Computed values

## (110) tetragonal Ir-Pt-Al compound Ir3PtAl4 surface (P4/mmm, #123), 6.2 Å thick layer
DFT (r2SCAN) results
surface energy σ: 2.21 J/m²

## CoNiCuAl3 (P4mm), (110) surface, 8.1 Å film
DFT (LDA) results
net spin moment: 0.00 Bohr magnetons per atom

## ZrAu2Al2 (P4/nmm), (100) surface, 8.1 Å film
DFT (r2SCAN) results
surface energy σ: 1.51 J/m²

## (10-11) ilmenite-type ZnSnO3 surface (R-3, #148), 8.7 Å thick layer
HISS results
electron affinity (EA): 4.71 eV

## orthorhombic Sr-Ni-Al compound SrNiAl2 (Cmcm, #63)
DFT (r2SCAN) results
V/N: 20.9 Å³ per atom

## Ga7P3As4 (R3m), neutral As-on-Ga antisite (site 1 of 7), 42-atom cell
HSE12s results
calculated largest gap near E_F: 0.659 eV
calculated highest occupied to lowest unoccupied eigenvalue gap: 0.659 eV

## rhombohedral Hf3S2SeTe3 (R3, #146), 2D form, layer number N = 1
optB88-vdW results
remark: doubtful: it includes the strain energy of another functional's geometry
formation energy: -1.20 eV atom⁻¹

## orthorhombic Pt-Ni-Cu-Ru compound PtNiCuRu (Imm2, #44)
DFT (r2SCAN) results
formation energy: 0.13 eV atom⁻¹

## Ir2RhAl8 (Immm), (001) surface, 11.4 Å film
SOGGA results
electron work function: 4.65 eV

## trigonal TiVMo2N4 (titanium vanadium molybdenum nitride) (P3m1, #156)
DFT (r2SCAN) results
formation energy: -0.97 eV atom⁻¹

## BeZnSn2As4 (I-4)
PBEsol+D3(BJ) results
remark: doubtful: it includes the strain energy of another functional's geometry
formation energy: -0.10 eV atom⁻¹

## (001) monoclinic Ca2SiO4 surface (C2/c, #15), 5.9 Å thick layer
MVS results
ionization energy: 6.74 eV

## Cd3STe2 (Imm2), (010) surface, 13.3 Å film
HISS+SOC results
remark: doubtful: it includes the strain energy of another functional's geometry
surface energy σ: 0.26 J/m²

## Y2IrSi2 (yttrium iridium silicide), film, in (100) orientation,, ≈13-Å-thick layer, indices in the ordered crystal's lattice basis
DFT (r2SCAN) results
N(E) within ~0.2 eV of E_F: 0.578 states/eV per atom

## triclinic SrV4O10 (strontium vanadium oxide) (P-1, #2), Pt incorporated on the vanadium sublattice (Pt_V) (site 3 of 4), substituted fraction x = 1/8
PBEsol+DMFT results
maximum dynamically screened moment of a d shell in the paramagnetic state: 0.913 μB
largest equal-time local magnetic moment of any d shell: 1.603 μB

## HfB2 (P-3m1), Ga substituting for Hf, 1 in 18
DFT (r2SCAN) results
remark: doubtful: the k-mesh, or the interpolation on it, may be too coarse
N(E) within ~0.4 eV of E_F: 0.080 states/eV per atom